crystal; system; functional; remark; result
gas-phase reaction Ge(OH)4 → Ge(OH)3 + OH; -; ωB97M-V//PBE0-D3(BJ); not checked against measurements; "BDE_298 434.2 kJ/mol; ΔGr at 298 K and 1 bar 383 kJ/mol; ΔGr at 500 K and 1 bar 349 kJ/mol; ΔGr at 700 K and 1 bar 316 kJ/mol"
gas-phase reaction GeH3(NEt2) → GeH2(NEt2) + H; -; PBE0-D3(BJ); -; "BDE_298 314.5 kJ/mol; entropy of reaction, ΔS_rxn (T = 298 K, P = 1 bar) 117 J/(mol K)"
gas-phase reaction Ru(iPr-amd)3 → Ru(iPr-amd)2 + iPr-amd; iPr-amd: N,N'-diisopropylacetamidinato; ωB97M-V//PBE0-D3(BJ); not checked against measurements; "BDE_298 306.0 kJ/mol; ΔGr at 298 K and 1 bar 230 kJ/mol; ΔGr at 500 K and 1 bar 178 kJ/mol; ΔGr at 700 K and 1 bar 126 kJ/mol"
gas-phase reaction TiCp(OH)3 → TiCp(OH)2 + OH; -; ωB97M-V//PBE0-D3(BJ); not checked against measurements; "BDE_298 373.6 kJ/mol; ΔGr at 298 K and 1 bar 327 kJ/mol; ΔGr at 500 K and 1 bar 296 kJ/mol; ΔGr at 700 K and 1 bar 265 kJ/mol"
the gas-phase reaction Mg(iPr)Cl → MgCl + iPr; -; r²SCAN-D4//PBE0-D3(BJ); not checked against measurements; BDE_298 181.1 kJ/mol
gas-phase reaction Co(CO)2(NO)(N2) → Co(CO)2(NO) + N2; -; PBE0-D3(BJ); "this method missed its lab check; the functionals disagree widely"; "BDE_298 57.8 kJ/mol; entropy of reaction, ΔS_rxn (T = 298 K, P = 1 bar) 143 J/(mol K)"
the gas-phase reaction InBr3 → InBr2 + Br; -; PBE0-D3(BJ); not checked against measurements; "BDE_298 301.2 kJ/mol; entropy of reaction, ΔS_rxn (T = 298 K, P = 1 bar) 143 J/(mol K)"
the gas-phase reaction Mn(Me-amd)2 → Mn(Me-amd) + Me-amd; Me-amd: N,N'-dimethylacetamidinato; r²SCAN-D4//PBE0-D3(BJ); not checked against measurements; BDE_298 355.5 kJ/mol
the gas-phase reaction SiH3(OiPr) → SiH2(OiPr) + H; -; CCSD(T)//PBE0-D3(BJ); -; BDE_298 386.4 kJ/mol
gas-phase reaction AsH2 → AsH + H; -; ωB97M-V//PBE0-D3(BJ); -; "BDE_298 289.8 kJ/mol; ΔGr at 298 K and 1 bar 261 kJ/mol; ΔGr at 500 K and 1 bar 240 kJ/mol; ΔGr at 700 K and 1 bar 219 kJ/mol"
gas-phase reaction Sc(SiMe3)Cl2 → ScCl2 + SiMe3; -; r²SCAN-D4//PBE0-D3(BJ); not checked against measurements; BDE_298 199.8 kJ/mol
gas-phase reaction TeH(iPr) → TeH + iPr; -; CCSD(T)//PBE0-D3(BJ); spin-orbit coupling is treated only roughly; BDE_298 210.3 kJ/mol
gas-phase reaction Fe(dmbd)(CO)3 → Fe(CO)3 + dmbd; dmbd: 2,3-dimethylbutadiene; ωB97M(2)//PBE0-D3(BJ); "not checked against measurements; far from the other functionals"; BDE_298 416.4 kJ/mol
the gas-phase reaction AlMe2(hmds) → AlMe2 + hmds; hmds: bis(trimethylsilyl)amido; CCSD(T)//PBE0-D3(BJ); not checked against measurements; BDE_298 478.7 kJ/mol
the gas-phase reaction AlCpMe2 → AlMe2 + Cp; -; PBE0-D3(BJ); not checked against measurements; "BDE_298 326.5 kJ/mol; entropy of reaction, ΔS_rxn (T = 298 K, P = 1 bar) 183 J/(mol K)"
gas-phase reaction GeHI3 → GeI3 + H; -; PBE0-D3(BJ); -; "BDE_298 276.5 kJ/mol; entropy of reaction, ΔS_rxn (T = 298 K, P = 1 bar) 121 J/(mol K)"